Computed values

trigonal RbScTe2 [P-3m1]
functional: DFT (LDA)
compression modulus: 35 GPa